Simulation summary

Task: estimate the DFT (r2SCAN) result for Y3NiAl3Ge2 (P31m, trigonal).
Answer: average DOS within approximately ±0.4 eV of the Fermi level 0.431 states/eV per atom

Task: estimate the HSEsol result for Ge at the Sn position in SrAuZn2Sn (I4mm, tetragonal) (with 20% germanium).
Answer: average DOS within approximately ±0.4 eV of the Fermi level 0.285 states/eV per atom

Q: What does DFT (r2SCAN) give for Ni substituting for Co (site 1 of 3) in Co6Pd (R-3m) (16.7% Ni)?
A: The average DOS within approximately ±0.4 eV of the Fermi level is 0.902 states/eV per atom, the spin polarization near the Fermi level is -69.62 %, the M_tot per cell is 10.37 μB and the maximum site-projected spin moment is 2.036 μB.

Q: What does hybrid DFT (HSE06) give for a neutral O interstitial in Ba2Au3 (R-3m) (35-atom cell)?
A: The average DOS within approximately ±0.4 eV of the Fermi level is 0.424 states/eV per atom.